V3B2 in P4/mbm
functional: r2SCAN
E_form: -0.8 eV per atom
measured: formation enthalpy = -303.76 kJ/mol (298 K)

CaCu2As2 in P4/nmm
functional: r2SCAN-L
remark: doubtful: it includes the strain energy of another functional's geometry
E_form: -0.5 eV per atom

Pt4Ni5 in C2/m, (110)-oriented surface, d_slab = 10.0 Å
functional: EAM (force field)
surface energy σ: 2.8 J/m²

LaPd4Al in Cmmm, La_i⁰ center, 36-site supercell, all Δμ = 0 relative to the elemental phases
functional: PET-MAD-S 1.6 (machine-learned potential)
formation enthalpy: 1.8 eV

AgZn2GaO4 in I-42m, (100)-oriented surface, d_slab = 7.2 Å
functional: HSE06
surface energy σ: 1.2 J/m²

Ba2Pd6BSb in C2/m, Vac_Ba⁰ center, 30-site supercell, all Δμ = 0 relative to the elemental phases
functional: r2SCAN+SOC
remark: doubtful: it includes the strain energy of another functional's geometry
formation enthalpy: 3.5 eV

CrIr4 in I4/m, (001)-oriented surface, d_slab = 7.5 Å
functional: r2SCAN+rVV10
electronic density of states near the Fermi level (within about 0.2 eV): 1.062 states/eV per atom
spin polarization P close to the Fermi level: 29.41 %
highest spin moment of any atom: 3.469 Bohr magnetons

Ca3Cu2Al7 in C2/m, Fe_Cu center, 1 in every 6 substituted
functional: PBEsol
a: 9.575 angstrom
length of lattice vector b: 5.526 angstrom
unit-cell parameter c: 9.090 angstrom
average distance from the dopant site to its 6 nearest neighbors: 2.495 angstrom
volumetric strain based on volume per atom: -0.213 %

Cu2ZnSnS4 in I-42m, Hf substituting for Sn, 12.5% Hf
functional: HSE06
calculated largest gap near EF: 1.387 eV
calculated HOMO-LUMO energy gap ΔEHL: 1.387 eV

TiZr2TaSe8 in C2/m
functional: MS-B86bl
remark: doubtful: it includes the strain energy of another functional's geometry
E_form: -1.1 eV per atom

BaNpP2O8 in C2/c, Vac_O⁰ center (site 4 of 4), periodic cell with 48 atoms
functional: HISS
calculated largest gap near EF: 3.606 eV
calculated HOMO-LUMO energy gap ΔEHL: 3.606 eV
net magnetic moment of the simulation cell (spin only): 12 Bohr magnetons
highest spin moment of any atom: 2.664 Bohr magnetons

ordered Hf0.8Ti0.2C in I4/m, (100)-oriented surface, d_slab = 14.4 Å
functional: PBEsol
remark: doubtful
electronic density of states near the Fermi level (within about 0.2 eV): 0.152 states/eV per atom